Computed values

1. ZrNb2C (space group Cmmm), (021) surface: r2SCAN+rVV10 work function 4.3 eV
2. YTe3 (space group Cmcm), (010) surface: rev-vdW-DF2 work function 5.0 eV
3. hexagonal CuGeY (space group P6$_3$/mmc, no. 194), (11$\bar{2}$4) facet: DFT-r2SCAN work function 3.8 eV
4. orthorhombic Fe$_4$V (space group Fmmm, no. 69), (113) facet: DFT-r2SCAN work function 4.5 eV
5. monoclinic HfN$_5$Sc$_5$ (space group C2/m, no. 12), (201) facet: DFT-r2SCAN work function 2.3 eV
6. rhombohedral In$_3$Te$_4$ (space group R$\bar{3}$m, no. 166), (0001) facet: r2SCAN+rVV10 work function 5.1 eV
7. tetragonal NdP$_2$Rh$_2$ (space group P4/nmm, no. 129), (102) facet: DFT-r2SCAN work function 3.9 eV
8. Ga3Se4 (space group R-3m), (0001) surface: r2SCAN+rVV10 work function 5.2 eV
9. monoclinic Al$_7$La$_2$ (space group C2/m, no. 12), (11$\bar{2}$) facet: DFT-r2SCAN work function 3.7 eV
10. tetragonal Be$_2$Hf$_2$Tl (space group P4/mbm, no. 127), (210) facet: DFT-r2SCAN work function 4.6 eV
11. orthorhombic Pd$_4$Y$_2$Zn$_3$ (space group Cmce, no. 64), (110) facet: DFT-r2SCAN work function 3.8 eV
12. orthorhombic AsGeY$_2$ (space group Cmcm, no. 63), (111) facet: DFT-r2SCAN work function 3.5 eV